crystal & space group & functional & formation energy [eV per atom] \\
\hline
Ba4Fe6O12Se & I-43m, #217 & r²SCAN+U+rVV10 & -2.13 \\